{"formula": "Hf3TiN", "sg": "Amm2, orthorhombic", "xc": "PET-OMAD-S (machine-learned potential)", "remark": "doubtful: the cell and its end members may not have kept one structure", "energy of mixing from Ti4N and Hf4N in the Cmmm structure [meV/atom]": 20.03}
{"formula": "Hf2Ti2N", "sg": "Cmmm", "xc": "RPA@r²SCAN", "remark": "doubtful: the cell and its end members may not have kept one structure", "energy of mixing from Ti4N and Hf4N in the Cmmm structure [meV/atom]": 4.517}
{"formula": "HfTi3N", "sg": "Amm2, orthorhombic", "xc": "RPA@r²SCAN", "remark": "doubtful: the cell and its end members may not have kept one structure", "energy of mixing from Ti4N and Hf4N in the Cmmm structure [meV/atom]": 29.75}